Calculated properties

Calculations on ThTeSe2 (#6) with vdW-DF-cx yield a net moment of 0.00 μB per atom.

Calculations on GaSc2GeO2 (#123) with PBEsol yield a net moment of 0.00 μB per atom.

Calculations on KMgPO4 (magnesium potassium phosphate) (#33) with r2SCAN yield a net moment of 0.00 μB per atom.

Calculations on SnAg3 (#194) with r2SCAN yield a net moment of 0.00 μB per atom.

Calculations on Sc2SiBSe (#187) with r2SCAN yield a net moment of 0.00 μB per atom.

With rev-vdW-DF2, we obtain for BiTlO2 (#160) a net moment of 0.00 μB per atom.

Calculations on Cd5Mg3Se16 (#148) with r²SCAN+rVV10 yield a net moment of 0.00 μB per atom.

With r²SCAN+U, we obtain for TiNiSm2O6 (#14) (remark: 4f moments left out) a net moment of 0.00 μB per atom.

With r2SCAN, we obtain for Mn2LiTe3 (#160) (remark: the magnetic order is undecided) a net moment of 0.67 μB per atom.

With r²SCAN+U, we obtain for Ni4AsO8PF2 (#14) (remark: the magnetic order is undecided) a net moment of 0.12 μB per atom.

Calculations on Re3ON (#186) with r2SCAN yield a net moment of 0.00 μB per atom.

Calculations on ScBiCl6 (#146) with r2SCAN yield a net moment of 0.00 μB per atom.

With r²SCAN+rVV10, we obtain for YAl2B2O9H3 (#143) a net moment of 0.00 μB per atom.

Calculations on InCl (indium monochloride) (#225) with optB86b-vdW yield a net moment of 0.00 μB per atom.

With r²SCANh, we obtain for hexagonal zinc metatitanate a net moment of 0.00 μB per atom.

Calculations on NiMg4Ge (#125) with r2SCAN yield a net moment of 0.00 μB per atom.

Calculations on SrSe3 (Aea2) with r²SCAN+rVV10 yield a net moment of 0.00 μB per atom.

Calculations on Ti2HoLaO5S2 (#107) with r²SCANh (remark: 4f moments left out) yield a net moment of 0.00 μB per atom.

Calculations on LiSb3Te2 (P-3m1) with PBEsol yield a net moment of 0.00 μB per atom.

Calculations on PrNi2B2C (I4/mmm) with r2SCAN (remark: 4f moments left out) yield a net moment of 0.00 μB per atom.

With r²SCAN+rVV10, we obtain for KSbTe2 (#166) a net moment of 0.00 μB per atom.

Calculations on SnRh2Ni2Sc4Te3 (#35) with r²SCAN+rVV10 yield a net moment of 0.00 μB per atom.

With PBE0, we obtain for NbLuRa2O6 (#225) a net moment of 0.00 μB per atom.

With r²SCAN+rVV10, we obtain for zincblende lithium fluoride a net moment of 0.00 μB per atom.